{"formula": "hydroxylated monoclinic HfO2(-111), with 2.3 terminal OH, 2.3 bridging OH and 2.3 H2O per nm²", "case": "surface Hf atom (bonded to 6 O, and to O of the adsorbate; 1.9 Å below the adsorbate-free surface's top heavy atom) beside intact adsorbed RuO4, coverage 0.76 per nm²", "xc": "HSE06 ΔSCF on r2SCAN+rVV10 geometries", "remark": "its lab check passed, but had no case like this; a bond of the surface opens; less sure for a transition metal in a compound", "core-level Hf 4f7/2 binding-energy shift (relative to the substrate's own line) [eV]": 0.13}